Calculated properties

Formula & Case & Method & Remark & Bond dissociation energy at 0 K [eV] \\
\hline
gas-phase dissociation GeMe3(NCO) → GeMe3 + NCO & - & B2GP-PLYP-D3(BJ)//ωB97X-D3(BJ) & not checked against measurements & 4.69 \\
bond scission in a free Pt(C₂H₄)(CO)₃ molecule to form Pt(C₂H₄)(CO)₂ and CO & - & PBE0-D3(BJ)//ωB97X-D3(BJ) & not checked against measurements & 0.28 \\
TeOF₂ → TeF₂ + O (gas phase) & - & PBE0-D3(BJ)//ωB97X-D3(BJ) & not checked against measurements & 4.26 \\
gas-phase dissociation SbH2(SMe) → SbH(SMe) + H & - & r²SCAN-D4//ωB97X-D3(BJ) & not checked against measurements & 2.56 \\
the gas-phase dissociation AsH2(NHMe) → AsH(NHMe) + H & - & B2GP-PLYP-D3(BJ)//ωB97X-D3(BJ) & not checked against measurements & 2.80 \\
gas-phase dissociation InMe2(PH3) → InMe(PH3) + CH3 & - & ωB97M-V//ωB97X-D3(BJ) & not checked against measurements & 1.19 \\
gas-phase dissociation BMe2(NMe3) → BMe(NMe3) + CH3 & - & B2GP-PLYP-D3(BJ)//ωB97X-D3(BJ) & not checked against measurements & 3.68 \\
gas-phase dissociation RuCp(allyl)(CO) → Ru(allyl)(CO) + Cp & - & B2GP-PLYP-D3(BJ)//ωB97X-D3(BJ) & not checked against measurements & 4.69 \\
the gas-phase dissociation SiCl3(SH) → SiCl2(SH) + Cl & - & r²SCAN-D4//ωB97X-D3(BJ) & not checked against measurements & 4.49 \\
CHF₂CHF → CHF₂CF + H (gas phase) & parent molecule: 1,2,2-trifluoroethyl radical & ωB97M-V//ωB97X-D3(BJ) & not checked against measurements & 4.00 \\
the gas-phase dissociation NEtMe → NEt + CH3 & parent molecule: ethylmethylaminyl radical & r²SCAN-D4//ωB97X-D3(BJ) & not checked against measurements & 2.93 \\
gas-phase dissociation PhSH → Ph + SH & parent molecule: benzenethiol & ωB97M-V//ωB97X-D3(BJ) & not checked against measurements & 3.74 \\